First-principles data

According to PET-OMat-S (machine-learned potential), PbZn3Te2Se2 [Cmm2] has a Hill shear modulus of 14.73 GPa, a modulus of elasticity (Hill average) of 38.56 GPa, a highest Γ-point phonon frequency of the simulation cell of 193.5 1/cm, an isotropic Poisson ratio (VRH) of 0.309, a polycrystalline longitudinal sound velocity of 3.033 km s⁻¹ and a transverse wave speed cT in a polycrystalline solid of 1.594 km s⁻¹. According to PBEsol, La7GaO12 [P1] has a Hill shear modulus of 39.84 GPa, a modulus of elasticity (Hill average) of 106.0 GPa, a highest Γ-point phonon frequency of the simulation cell of 572.4 1/cm, an isotropic Poisson ratio (VRH) of 0.330, a polycrystalline longitudinal sound velocity of 4.911 km s⁻¹ and a transverse wave speed cT in a polycrystalline solid of 2.473 km s⁻¹. According to PET-OMat-S (machine-learned potential), rhombohedral La2AsTe [R-3m, No. 166] has a Hill shear modulus of 30.60 GPa, a modulus of elasticity (Hill average) of 78.21 GPa, an elastic tensor component C11 of 98.56 GPa, an elastic tensor component C12 of 31.64 GPa, an elastic tensor component C13 of 46.15 GPa and an elastic tensor component C33 of 83.09 GPa. At the PET-MAD-S 1.6 (machine-learned potential) level, monoclinic In2GaAsPSb [Cm, No. 8] shows a Hill shear modulus of 29.33 GPa, a modulus of elasticity (Hill average) of 74.79 GPa, an isotropic Poisson ratio (VRH) of 0.275, an empirical-model Hv of 4.429 GPa, a polycrystalline longitudinal sound velocity of 4.217 km s⁻¹ and a transverse wave speed cT in a polycrystalline solid of 2.349 km s⁻¹.